Computed values

formula & space group & case & method & frequency of the lowest Γ-point optical mode (negative values denote imaginary frequencies) [cm^-1] \\
\hline
AsGa$_{2}$Al$_{2}$N$_{5}$ & R3m, No. 160 & using the InGa$_{2}$Al$_{2}$N$_{5}$ cell parameters & r²SCAN & -86.12 \\
SrTi2Ir3 & P4/mmm & - & HSE & 64.63 \\